oxygen-vacancy–nitrogen complex near the amorphous SiO2/amorphous InGaZnO4 interface (model no. 2), 1.3 Å into the amorphous InGaZnO4 from interface 2 | HSE06 (remark: one site in one model; a lower structure may be missing; the passivant doesn't stay bonded at the defect; includes a wider rearrangement of the stack; an unsure charge correction; not checked against measurements) | Eb(N) at EF = EV of a-InGaZnO4 (vs. free N atom, Eb > 0 means bound): 5.15 eV
O vacancy with added N near the interface of orthorhombic Hf0.5Zr0.5O2(100) on amorphous SiO2, 0.7 Å into the orthorhombic Hf0.5Zr0.5O2 from interface 1 | HSE06 (remark: one site in one model; not checked against measurements) | detachment energy of nitrogen as a free atom, with the charge state staying at 0: 5.96 eV | binding energy (positive if bound) relative to a free N atom (Fermi level at the CBM of orthorhombic Hf0.5Zr0.5O2): 8.70 eV
an O vacancy with added N near the interface of amorphous Al2O3 on amorphous InGa3Zn2O8, 1.1 Å into the amorphous InGa3Zn2O8 from interface 1 | r²SCAN (remark: one site in one model; not checked against measurements) | detachment energy of nitrogen as a free atom, with the charge state staying at 0: 4.59 eV
oxygen vacancy with incorporated nitrogen near the interface between amorphous Al2O3 and the amorphous InGaZn4O7 beneath it, 6.4 Å into the amorphous InGaZn4O7 from interface 1 | HISS (remark: one site in one model; a lower structure may be missing; includes a wider rearrangement of the stack; not checked against measurements) | detachment energy of nitrogen as a free atom, with the charge state staying at +2: 2.48 eV | Eb(N) at EF = EV of a-InGaZn4O7 (vs. free N atom, Eb > 0 means bound): 4.14 eV | binding energy Eb referenced to an isolated N atom, positive for a bound state, for the Fermi level at the middle of the amorphous InGaZn4O7 band gap: 2.48 eV
O vacancy with added N near the interface of monoclinic HfO2(001) on amorphous SiO2, 0.2 Å into the monoclinic HfO2 from interface 1 | r²SCAN (remark: one site in one model; the defect moves or rebonds away from this site; a lower electronic state wasn't relaxed; includes a wider rearrangement of the stack; not checked against measurements) | binding energy (positive if bound) relative to a free N atom (Fermi level at the VBM of monoclinic HfO2): 2.73 eV
oxygen vacancy with incorporated nitrogen near the interface between amorphous HfO2 and the amorphous InGaZn4O7 beneath it, 0.6 Å into the amorphous InGaZn4O7 from interface 1 | HISS (remark: one site in one model; a nearby site is lower; a lower state of another sort isn't counted; includes a wider rearrangement of the stack; a lower structure may be missing; its depth differs with its charge; not checked against measurements) | detachment energy of nitrogen as a free atom, with the charge state staying at +2: 1.95 eV | Eb(N) at EF = EV of a-InGaZn4O7 (vs. free N atom, Eb > 0 means bound): 1.95 eV | binding energy Eb referenced to an isolated N atom, positive for a bound state, for the Fermi level at the middle of the amorphous InGaZn4O7 band gap: 1.95 eV
oxygen vacancy with incorporated nitrogen near the interface between amorphous HfO2 and the amorphous In3GaZn2O8 beneath it, 0.5 Å into the amorphous In3GaZn2O8 from interface 1 | HSE06 (remark: one site in one model; includes a wider rearrangement of the stack; not checked against measurements) | detachment energy of nitrogen as a free atom when the Fermi level lies at the conduction band edge of amorphous In3GaZn2O8: 4.02 eV
oxygen vacancy with incorporated nitrogen near the interface between amorphous Al2O3 and the amorphous SiO2 beneath it, 0.6 Å into the amorphous Al2O3 from interface 1 | r²SCAN (remark: one site in one model; a lower structure may be missing; an unsure charge correction; not checked against measurements) | detachment energy of nitrogen as a free atom, with the charge state staying at +2: 2.46 eV | Eb(N) at EF = EV of a-Al2O3 (vs. free N atom, Eb > 0 means bound): 2.46 eV
oxygen vacancy with incorporated nitrogen near the interface between amorphous HfO2 and the amorphous InGa3Zn2O8 beneath it, 2.5 Å into the amorphous InGa3Zn2O8 from interface 1 | r²SCAN (remark: one site in one model; includes a wider rearrangement of the stack; a lower structure may be missing; not checked against measurements) | detachment energy of nitrogen as a free atom, with the charge state staying at +2: 2.48 eV | detachment energy of nitrogen as a free atom when the Fermi level lies at the conduction band edge of amorphous InGa3Zn2O8: 3.69 eV
oxygen vacancy with incorporated nitrogen near the interface between amorphous Al2O3 and the amorphous InGaZnO4 beneath it, 0.2 Å into the amorphous InGaZnO4 from interface 1 | HSE06 (remark: one site in one model; a lower structure may be missing; includes a wider rearrangement of the stack; not checked against measurements) | detachment energy of nitrogen as a free atom, with the charge state staying at +2: 2.94 eV | Eb(N) at EF = EV of a-InGaZnO4 (vs. free N atom, Eb > 0 means bound): 6.61 eV | binding energy Eb referenced to an isolated N atom, positive for a bound state, for the Fermi level at the middle of the amorphous InGaZnO4 band gap: 3.98 eV
oxygen vacancy with incorporated nitrogen near the interface between amorphous Al2O3 and the amorphous In3GaZn2O8 beneath it, 0.4 Å into the amorphous Al2O3 from interface 2 | HISS (remark: one site in one model; a nearby site is lower; a lower state of another sort isn't counted; includes a wider rearrangement of the stack; a lower structure may be missing; not checked against measurements) | detachment energy of nitrogen as a free atom, with the charge state staying at +2: 3.01 eV | Eb(N) at EF = EV of a-In3GaZn2O8 (vs. free N atom, Eb > 0 means bound): 6.62 eV | binding energy Eb referenced to an isolated N atom, positive for a bound state, for the Fermi level at the middle of the amorphous In3GaZn2O8 band gap: 3.43 eV | detachment energy of nitrogen as a free atom when the Fermi level lies at the conduction band edge of amorphous In3GaZn2O8: 5.34 eV
an O vacancy with added N near the interface of amorphous Al2O3 on bixbyite In2O3(001), 5.2 Å into the amorphous Al2O3 from interface 1 | HSE06 (remark: one site in one model; the defect moves or rebonds away from this site; includes a wider rearrangement of the stack; not checked against measurements) | detachment energy of nitrogen as a free atom, with the charge state staying at +1: 4.36 eV
oxygen vacancy with incorporated nitrogen near the interface between amorphous HfO2 and the amorphous In2O3 beneath it, 0.0 Å into the amorphous HfO2 from interface 1 | r²SCAN (remark: one site in one model; a lower structure may be missing; includes a wider rearrangement of the stack; not checked against measurements) | detachment energy of nitrogen as a free atom, with the charge state staying at +2: 2.22 eV | Eb(N) at EF = EV of a-In2O3 (vs. free N atom, Eb > 0 means bound): 4.03 eV | binding energy Eb referenced to an isolated N atom, positive for a bound state, for the Fermi level at the middle of the amorphous In2O3 band gap: 2.90 eV